First-principles data

InGaAs2O8 [P-1]; optB86b-vdW; average electron effective mass 0.23 m_0
Zr5Sn3O16 [P1]; MACE-MPA-0 (machine-learned potential); incompressibility 202 GPa
YFe<sub>2</sub>Ga<sub>2</sub>C [P4/mmm]; PET-OMat-S (machine-learned potential); c<sub>44</sub> 100.7 GPa; Poisson's ratio (Voigt–Reuss–Hill average) 0.216; polycrystalline P-wave velocity 6.381 km/s; isotropic aggregate V<sub>S</sub> 3.840 km/s; Debye temperature Θ<sub>D</sub> from the average sound velocity 528.6 K
MgInCu<sub>3</sub>Ag [R3m]; r2SCAN+SOC; ΔH<sub>f</sub> -0.06 eV per atom
PtGaSi [P4/nmm]; DFT-r2SCAN; ΔH<sub>f</sub> -0.57 eV per atom
β-GaS [P63/mmc], started as P63/mmc; HSE06+D3(BJ) (remark: doubtful: it includes the strain energy of another functional's geometry); ΔH<sub>f</sub> -0.83 eV per atom; vs experiment: formation enthalpy -194.1 kJ/mol (298 K)
CaCdOSe [P6<sub>3</sub>mc]; MS1; hole effective mass m<sub>h</sub>* harmonically averaged over directions 0.420 m_0
AgGaGeO4 [I-4]; HISS; calculated band gap E<sub>g</sub> 3.84 eV
ZrTi<sub>2</sub>CdIn<sub>2</sub> [I4/mmm], using the ZrTi<sub>2</sub>ZnIn<sub>2</sub> cell parameters; DFT-r2SCAN; near-Fermi-level density of states (DOS, window half-width ≈ 0.4 eV) 0.787 states/eV per atom
CdHg<sub>3</sub>Se<sub>2</sub>STe [Cm]; DFT-HSE06; cell volume per atom 29.9 Å³ per atom
YLu<sub>5</sub>Ru<sub>4</sub>In<sub>2</sub> [I4/mmm]; DFT-r2SCAN; crystal density 10.71 g/cc; avg. NN distance r<sub>NN</sub> 2.916 Å; unit-cell parameter a 4.806 Å; cell length c 21.46 Å; average distance d<sub>avg</sub> from Y to the 13 nearest atoms 3.103 Å; average distance d<sub>avg</sub> from Lu to the 13 nearest atoms 3.144 Å
TiTeSe<sub>2</sub>S<sub>2</sub> [P-1], using the HfTeSe<sub>2</sub>S<sub>2</sub> cell parameters; rVV10; lowest optical-branch frequency at the BZ center (negative for an imaginary mode) -118.9 cm⁻¹